Within GGA-PBEsol, ThCuPO in P4/nmm (-1% biaxial strain in the (110) plane) is found to have a mean density of states in a window of roughly ±0.2 eV centred on E$_{F}$ of 0.057 states/eV per atom, an E$_{strain}$ of 2.677 meV per atom and a mean in-plane stress σ$_{∥}$ (positive = tensile) of -2.707 GPa. Within GGA-PBEsol, orthorhombic Ag$_{4}$Au$_{5}$Pd in Cmmm is found to have a mean density of states in a window of roughly ±0.2 eV centred on E$_{F}$ of 0.266 states/eV per atom, a Voigt–Reuss–Hill shear modulus of 34.62 GPa, a VRH Young's modulus of 96.66 GPa, a ν$_{H}$ of 0.396, a polycrystalline longitudinal elastic wave velocity v$_{l}$ of 3.626 km/s and a S-wave velocity of the polycrystalline material of 1.505 km/s. tetragonal La$_{2}$AsBi in P4/mmm (with the lattice vectors of Y$_{2}$AsBi) was studied in HSE, where its mean density of states in a window of roughly ±0.2 eV centred on E$_{F}$ equals 0.075 states/eV per atom. orthorhombic Ag$_{3}$Co$_{5}$ in Pmm2 was studied in GGA-PBEsol, where its mean density of states in a window of roughly ±0.2 eV centred on E$_{F}$ equals 1.080 states/eV per atom, its spin polarisation near the Fermi level equals -70.39 % and its max. atomic spin moment m$_{s}$ equals 1.729 μB. orthorhombic GaZnY in Imm2 was studied in r²SCAN, where its mean density of states in a window of roughly ±0.2 eV centred on E$_{F}$ equals 0.534 states/eV per atom and its total-energy difference E − E_P63/mmc equals 14.02 meV per atom. tetragonal Pd$_{5}$Pt$_{2}$Fe$_{2}$Mn in P4mm was studied in GGA-PBEsol, where its mean density of states in a window of roughly ±0.2 eV centred on E$_{F}$ equals 1.018 states/eV per atom, its spin polarisation near the Fermi level equals -26.20 % and its max. atomic spin moment m$_{s}$ equals 3.601 μB. Within WC, tetragonal Nb$_{2}$TiSi$_{2}$ in P4/mbm (-2.25% equibiaxial strain in (001)) is found to have a mean density of states in a window of roughly ±0.2 eV centred on E$_{F}$ of 0.285 states/eV per atom. Within r²SCAN, tetragonal In$_{3}$AgZr$_{4}$ in P4/mmm is found to have a mean density of states in a window of roughly ±0.2 eV centred on E$_{F}$ of 0.635 states/eV per atom, a Voigt–Reuss–Hill shear modulus of 48.52 GPa, a VRH Young's modulus of 125.8 GPa, a C$_{11}$ of 153.7 GPa, a C$_{12}$ of 70.06 GPa and a C$_{13}$ of 83.56 GPa. Within GGA-PBEsol, tetragonal NiFe$_{2}$Mn in P4/mmm (remark: doubtful) is found to have a mean density of states in a window of roughly ±0.2 eV centred on E$_{F}$ of 1.067 states/eV per atom, a mean Fermi velocity ⟨v$_{F}$⟩ of 3.095 10⁵ m/s, a spin polarisation near the Fermi level of 9.50 %, a Voigt–Reuss–Hill shear modulus of 127.1 GPa, a VRH Young's modulus of 317.3 GPa and a C$_{11}$ of 457.9 GPa. monoclinic AgCuPd$_{2}$La$_{2}$Ca$_{2}$ in Cm (external pressure of 1.5 GPa) was studied in GGA-PBEsol, where its mean density of states in a window of roughly ±0.2 eV centred on E$_{F}$ equals 0.680 states/eV per atom. orthorhombic ZnCo in Pmmn was studied in PBEsol+SOC, where its mean density of states in a window of roughly ±0.2 eV centred on E$_{F}$ equals 0.686 states/eV per atom, its max. atomic spin moment m$_{s}$ equals 1.277 μB and its max. abs. orbital moment on a single atom equals 0.072 μB. monoclinic RhMgSi$_{2}$ in P2$_{1}$/m was studied in GGA-PBEsol, where its mean density of states in a window of roughly ±0.2 eV centred on E$_{F}$ equals 0.331 states/eV per atom, its Voigt–Reuss–Hill shear modulus equals 34.29 GPa, its VRH Young's modulus equals 93.48 GPa, its ν$_{H}$ equals 0.363, its polycrystalline longitudinal elastic wave velocity v$_{l}$ equals 5.760 km/s and its S-wave velocity of the polycrystalline material equals 2.672 km/s.